{"compound": "monoclinic Ga4Mn2RhRu5", "space_group": "#8", "system": "+3% biaxial strain in the (010) plane", "method": "HSE06", "remark": "not the ground state", "net spin moment [μB per atom]": 0.50}